Calculated properties

Q: What does HSE06 give for Rb2Hg2TeO6 [C2/m, no. 12]?
A: The calculated smallest direct gap is 1.94 eV, the calculated band-gap energy (incl. SOC) is 1.92 eV and the calculated minimum direct band gap with spin-orbit coupling is 1.92 eV.

Task: estimate the HSE06 result for C7H6Cl4N2O2 [Cc, no. 9].
Answer: calculated smallest direct gap 3.79 eV and calculated band-gap energy (incl. SOC) 3.79 eV